| Compound | Symmetry | System | Method | Remark | Result |
|---|---|---|---|---|---|
| Sc₂SeS | No. 123 | - | r2SCAN meta-GGA | - | formation enthalpy -1.93 eV atom⁻¹ |
| LaTaN₃ | No. 14 | - | MPB, on r2SCAN with the gap of HSE06 | the shortest wavelength that was tried | minimum wavelength for anomalous GVD in a waveguide 961 nm |
| Ti₃Mn | No. 71 | - | r2SCAN meta-GGA | - | modulus of rigidity (G) 74 GPa; Young's modulus E 190 GPa |
| Cd₃BeS₄ | No. 121 | - | r2SCAN meta-GGA | - | V/N 22.0 Å^3/atom |
| rubidium ozonide (RbO₃) | No. 14 | (001) surface plane | r2SCAN meta-GGA | may be polar | surface energy σ 0.09 J/m2 |
| Ba3Ga4O9 | P-1 | gap: HSE06, wavelength: 589, thickness: 500 | r2SCAN with independent particles and HSE06's gap | - | polarization anisotropy of the absorption onset 0.20 eV; linear absorption coefficient at a wavelength of 589 nm 0.00 per μm; photovoltaic efficiency limit for an absorber thickness of 500 nm 0.0 %; independent-particle electronic dielectric constant 3.11; Abbe value 42.8 |
| Egyptian blue (CaCuSi₄O₁₀) | No. 130 | - | r2SCAN+U | - | calculated direct band gap 3.60 eV |
| BaCdAsF | No. 129 | - | r2SCAN+rVV10 | - | V/N 23.0 Å^3/atom |